Compound; Symmetry; Functional; Exfoliation energy per unit area [meV/Å^2]
ordered Cs0.5Na1.5O; R-3m, No. 166; rev-vdW-DF2; 10.1